| Compound | Case | Method | Remark | Result |
|---|---|---|---|---|
| single Pd dopant replacing a host atom 4.6 Å under the Ta(110) surface | - | r²SCAN+rVV10 on rescaled rev-vdW-DF2 geometries | the same calculation in rev-vdW-DF2 missed its lab check on pure metals | substitutional energy of Pd at the Ta site (μ_Pd and μ_Ta from the pure solids) -0.78 eV |
| Ir in place of one Al atom 2.7 Å below the Al-terminated γ-TiAl(110) surface | indices of the four-atom cell | rev-vdW-DF2 | this method missed its lab check on pure metals | substitutional energy of Ir at the Al site (μ_Ir and μ_Al from the pure solids) -1.03 eV; segregation energy E_seg with respect to the same type of site at a depth of 5.5 Å (negative if this site is favoured) -0.03 eV |
| Ru in place of one Si atom 5.1 Å below the Si/Ti-terminated Ti5Si3(0001) surface | - | RPBE on rescaled rev-vdW-DF2 geometries | the same calculation in rev-vdW-DF2 missed its lab check on pure metals; run without spin, though it may be magnetic | substitutional energy of Ru at the Si site (μ_Ru and μ_Si from the pure solids) 1.61 eV |
| Nb in place of one Ir atom 4.6 Å below the stepped Ir(211) surface | - | BEEF-vdW on rescaled rev-vdW-DF2 geometries | the same calculation in rev-vdW-DF2 missed its lab check on pure metals | substitutional energy of Nb at the Ir site (μ_Nb and μ_Ir from the pure solids) -1.81 eV |
| Zr in place of one Co atom 0.9 Å below the Co/Si-terminated CoSi(100) surface | Zr relaxes off the site | BEEF-vdW on rescaled rev-vdW-DF2 geometries | the same calculation in rev-vdW-DF2 missed its lab check on pure metals; the clean slab may be magnetic; run without spin, though it may be magnetic; a host atom moved far off its site | energy to replace one cobalt atom with zirconium, using solid zirconium and ferromagnetic solid cobalt as reservoirs -0.02 eV |
| substitutional Be on the Zr site in amorphous Ru50Zr50 | mean over sites | RPBE on r²SCAN geometries | not checked against measurements; a learned potential made the glass; only 1 site gave a value | substitutional energy with respect to bulk beryllium and bulk zirconium 1.68 eV |
| substitutional In on the Ta site in amorphous Ta50N32O18 | mean over sites | PBEsol on r²SCAN geometries | not checked against measurements; a learned potential made the glass | substitutional energy with respect to bulk indium and bulk tantalum 2.45 eV |
| Ru substituting for one Si atom at a depth of 3.3 Å in Ni/Si-terminated NiSi(010) | axes b < a < c | BEEF-vdW on rescaled rev-vdW-DF2 geometries | the same calculation in rev-vdW-DF2 missed its lab check on pure metals | substitutional energy of Ru at the Si site (μ_Ru and μ_Si from the pure solids) 1.37 eV; segregation energy E_seg with respect to the same type of site at a depth of 5.0 Å (negative if this site is favoured) -1.14 eV |
| substitutional Mg replacing one Si atom in the outermost plane of the Si-terminated C49-TiSi2(021) surface | axes a < c < b | rev-vdW-DF2 | this method missed its lab check on pure metals; the real surface would probably be partly covered by its own adatoms; metastable, as the impurity lies lower away from the site | substitutional energy of Mg at the Si site (μ_Mg and μ_Si from the pure solids) 0.05 eV; segregation energy E_seg with respect to the same type of site at a depth of 5.4 Å (negative if this site is favoured) -1.23 eV |
| substitutional Au on the Zr site in amorphous Ru50Zr50 | mean over sites | PBEsol on r²SCAN geometries | not checked against measurements; a learned potential made the glass; only 1 site gave a value | substitutional energy with respect to bulk gold and bulk zirconium 1.08 eV |
| Mg substituting for one Ti atom at a depth of 3.1 Å in Si/Ti-terminated TiSi(210) | axes b < c < a | rev-vdW-DF2 | this method missed its lab check on pure metals | substitutional energy of Mg at the Ti site (μ_Mg and μ_Ti from the pure solids) 2.12 eV; segregation energy E_seg with respect to the same type of site at a depth of 5.1 Å (negative if this site is favoured) -0.18 eV |
| substitutional Be on the W site in amorphous W39Si23N38 | mean over sites | PBEsol on r²SCAN geometries | not checked against measurements; a learned potential made the glass; the glass settled further at some sites | substitutional energy with respect to bulk beryllium and bulk tungsten 0.24 eV |